Calculated properties

- NbMoS2Se2 [P-6m2], neutral antisite selenium on the molybdenum sublattice, 24-site supercell: vdW-DF-C09 electronic DOS in a window of about ±0.4 eV centered on the Fermi energy 0.552 states/eV per atom
- Ga5N3P2 [R3m], neutral antisite phosphorus on the gallium sublattice (site 3 of 5), 30-site supercell: r2SCAN maximum host-atom displacement Δr_max 0.437 angstrom